Computed values

| formula | symmetry | functional | remark | energy of mixing from WO3 and WS3 in the Pm-3m structure [meV/atom] |
|---|---|---|---|---|
| W2S3O3 | Fmmm | PET-MAD-S 1.6 (machine-learned potential) | doubtful: the cell and its end members may not have kept one structure | 92.71 |
| WSO2 | P4/mmm | PET-MAD-S 1.6 (machine-learned potential) | doubtful: the cell and its end members may not have kept one structure | 9.460 |